Compound  Space group  Method  Result
HfNa3Ni2O6  C2/m  hybrid DFT (HSE06)  computed smallest direct gap 0.49 eV
CdCl6HgRb2  I4/m  hybrid DFT (HSE06)  computed smallest direct gap 2.33 eV; computed band gap in the presence of spin-orbit coupling 2.30 eV; computed min. direct gap (incl. SOC) 2.30 eV
C12H8CdN4O2  P21/c  hybrid DFT (HSE06)  computed smallest direct gap 2.98 eV; computed band gap in the presence of spin-orbit coupling 2.97 eV
Cl4EuRb2  I4/mmm  hybrid DFT (HSE06)  computed smallest direct gap 2.69 eV
As2CsO8Pu  P-3  r2SCAN+U  computed smallest direct gap 1.56 eV; computed band gap in the presence of spin-orbit coupling 1.49 eV
Th3Sb4  I-43d  hybrid DFT (HSE06)  computed smallest direct gap 0.58 eV; computed band gap in the presence of spin-orbit coupling 0.07 eV; computed min. direct gap (incl. SOC) 0.50 eV
At2Eu  P-3m1  hybrid DFT (HSE06)  computed smallest direct gap 3.00 eV; computed band gap in the presence of spin-orbit coupling 2.74 eV
Cs2CaV2O7  P21/c  hybrid DFT (HSE06)  computed smallest direct gap 5.09 eV; computed band gap in the presence of spin-orbit coupling 5.09 eV